Task: estimate the r²SCAN result for Ag3MgSn [#63].
Answer: enthalpy of formation -0.06 eV atom⁻¹

Q: What does r2SCAN+rVV10 give for C5H13N3O5 [P21]?
A: The enthalpy of formation is -0.46 eV atom⁻¹.

Task: estimate the r²SCAN result for GaMg2Zn16 [#160].
Answer: enthalpy of formation -0.01 eV atom⁻¹

Task: estimate the r2SCAN+U result for NiO6PdY2 [#14].
Answer: enthalpy of formation -2.47 eV atom⁻¹

Task: estimate the r²SCAN result for HfPtZr [#69].
Answer: enthalpy of formation -0.82 eV atom⁻¹

Q: What does r²SCAN give for Ga2Sc2Zn15 [#166]?
A: The enthalpy of formation is -0.20 eV atom⁻¹.

Task: estimate the r²SCAN result for CoPt6Cu [Fm-3m].
Answer: enthalpy of formation -0.13 eV atom⁻¹

Task: estimate the r2SCAN+rVV10 result for CdAsSe2Cl [C2/m].
Answer: enthalpy of formation -0.59 eV atom⁻¹